- antipolar orthorhombic hafnia, scandium-on-hafnium substitution: r2SCAN with HSE06 band edges ZPL (e⁻ capture at q = 0) 5.00 eV, lattice reorganization energy λ (e⁻ capture, initial q = 0) 1.13 eV, ⟨ħω⟩ (e⁻ capture, initial q = 0) 52 meV, lower-bound estimate of the Huang–Rhys parameter S for electron trapping in charge state 0 21.8, configuration-coordinate crossing-point barrier for electron capture by the 0 charge state 3.33 eV, PL band maximum ħω_max for radiative capture of a CBM electron in charge state 0 3.87 eV
- 4H-SiC [P63mc], Cl on C's site next to Si on C's site: HSE06 (remark: shallow levels aren't counted) highest charge state in which the defect is stable 3 e, minimum stable charge -1 e
- Sr4Mg3Ag [P4/mmm], (100) surface plane, outermost layer a half-occupied layer of Sr, subsurface Mg3Ag: r²SCAN WF 2.70 eV
- Hf4NbC4 [I4/m], (001) surface plane, outermost layer Hf4NbC4, subsurface Hf4NbC4: r²SCAN surface energy 1.87 J/m^2
- α-quartz SiO2 [P3221], N on O's site next to N on O's site: HSE06 (remark: the host may rearrange around N_O–N_O(+3); N_O–N_O(+3) may not be converged; the host may rearrange around N_O–N_O(+2)) (+3/+2) CTL above the VBM 0.68 eV, (+3/+2) CTL below the CBM 7.10 eV
- TiSnO4 [I41md], chromium-on-tin substitution: r2SCAN with HSE06 band edges emission bandwidth at 300 K for electron capture by a center of charge 0 0.62 eV
- CuMgF5 [C2/c], neutral vacancy on the fluorine sublattice, 8f (0.02, 0.31, 0.97), under fluorine-rich growth conditions: r²SCAN energy of formation 1.87 eV
- PtCuSn2 [P-3m1], (0001) surface plane, outermost layer a half-occupied layer of Cu, subsurface Sn: r²SCAN mean in-plane tensile surface stress 1.3 N/m
- Ca2SiS4 [Pnma], P on Si's site, in the growth that favours it most: r2SCAN with HSE06 band edges formation energy ΔEf with the Fermi level at the center of the bandgap 0.91 eV
- Mg3WN4 [Pmn21], vacancy on the magnesium sublattice, 2a position with (x, y, z) = (0, 0.16, 0): r2SCAN with HSE06 band edges ZPL (e⁻ capture at q = -1) 3.21 eV, lattice reorganization energy λ (e⁻ capture, initial q = -1) 0.43 eV, ⟨ħω⟩ (e⁻ capture, initial q = -1) 76 meV, lower-bound estimate of the Huang–Rhys parameter S for electron trapping in charge state -1 5.6, configuration-coordinate crossing-point barrier for electron capture by the -1 charge state 4.54 eV, PL band maximum ħω_max for radiative capture of a CBM electron in charge state -1 2.78 eV
- Ga2Ti7O6 [C2/m], neutral vacancy on the titanium sublattice, 4i site at (0.34, 0, 0.04), Ti-rich conditions: r²SCAN defect formation energy without geometry optimisation 3.62 eV, Δμ_tot 0.0 μ_B
- Cu3Ga3SiSe8 [P-4], phosphorus-on-silicon substitution, in the growth environment that most promotes this defect: r2SCAN with HSE06 band edges E_form at the VBM (q = +1) -0.20 eV, E_form at the VBM (q = 0) 0.95 eV, E_form at the VBM (q = -1) 2.19 eV